{"formula": "CaHfAg2Sn4", "sg": "P4/mmm", "xc": "GGA-PBEsol", "remark": "doubtful", "density of states within about 0.2 eV of the Fermi level [states/eV per atom]": 0.427}
{"formula": "2H-SnS2", "sg": "P-3m1", "case": "(0001) biaxial strain, ε = +1%", "xc": "HSE06@PBE", "computed band gap [eV]": 1.9, "experiment": "unstrained SnS2 (hexagonal, P-3m1): band gap = 2.3 eV"}
{"formula": "AlIn", "sg": "R-3m", "xc": "PET-OMat-S (machine-learned potential)", "remark": "doubtful: it relaxed to a cell whose proportions differ from the given one's by over 8%", "energy of formation [eV per atom]": 0.2}
{"formula": "Sn3Si3C4Ge2", "sg": "P3m1", "xc": "PET-OMat-S (machine-learned potential)", "remark": "doubtful: it includes the strain energy of another functional's geometry", "energy of formation [eV per atom]": 0.4}